First-principles data

| Formula | Symmetry | Case | Theory | Result |
|---|---|---|---|---|
| Si2S3 | P-31m | - | r2SCAN+rVV10 | density 2.633 g/cm³; average nearest-neighbor distance 2.203 Å; a-axis lattice constant 5.928 Å; unit-cell edge length c 6.314 Å; average nearest-neighbor distance at the 3-coordinate S site 2.372 Å |
| Mn2CrSiS6 | R3 | - | DFT-HSE06 | magnetic moment per atom 1.2 Bohr magnetons per atom |
| Pt4Ni3 | R3 | spins ferromagnetic | rVV10 | DOS within ~0.4 eV of EF 1.513 states/eV per atom; degree of spin polarisation around EF -41.82 %; max. atomic spin moment ms 0.782 Bohr magnetons |
| Ga2Al3N3P2 | R3m | - | MS0 | DOS within ~0.2 eV of EF 0.043 states/eV per atom |
| LuAuSi | P-6m2 | +0.75% uniaxial strain along [0001] | DFT-HSE06 | DOS within ~0.2 eV of EF 0.176 states/eV per atom |
| Hg8Ge | I4/mmm | on the lattice of Au8Ge | DFT-r2SCAN | bulk modulus B0 205 GPa |
| Zr3Fe2Co | P4/mmm | - | DFT-r2SCAN | DOS within ~0.2 eV of EF 0.749 states/eV per atom; degree of spin polarisation around EF -19.85 %; max. atomic spin moment ms 1.945 Bohr magnetons |
| InGa3Al2N6 | R3 | -1% (11-20) biaxial strain | HSE06@PBE | theoretical direct gap Eg,dir 3.283 eV |
| Sc2RuCu | Fm-3m | - | DFT-r2SCAN | V/N 17 Å^3/atom |
| V4IrNi3 | R-3m | P = 4.5 GPa | PBEsol+DMFT | max. long-lived d moment (PM state) 0.715 Bohr magnetons; largest equal-time local magnetic moment of any d shell 2.044 Bohr magnetons; QP mass enhancement 1.563 |
| C6H4BBrO2 | C2/c | -2.25% (001) biaxial strain | HSE06+D3 | electron effective mass 1.39 mₑ |
| Zr2Ni4GaSb | P-3m1 | - | DFT-r2SCAN | V/N 15 Å^3/atom |
| Sc3TiC2 | P63/mmc | at 6 GPa | LAK | magnetic moment per atom 0.5 Bohr magnetons per atom |
| In7Te | Fm-3m | -0.75% axial strain in the [110] direction | DFT-HSE06 | theoretical band-gap energy 0.0 eV |
| Li3AcSb2 | P-3m1 | - | DFT-r2SCAN | V/N 25 Å^3/atom |
| IrGe2 | Fm-3m | - | DFT-HSE06 | theoretical band-gap energy 0.0 eV |